At the one-shot HSE06 on r2SCAN+rVV10 orbitals and geometries level, a substrate-free ZrO$_2$ film 6 cation layers thick, cut parallel to the ($\bar{1}$11) plane of the monoclinic P21/c crystal (unpassivated slab, 1 substitutional La at Zr and 1 substitutional F at O per 44 Å² in-plane cell, dopants in the second cation plane from the surface) (remark: the same calculation in r2SCAN+rVV10 missed its lab check) shows a relative energy of La at this site vs. the film center (negative if more stable here) of -0.195 eV per La.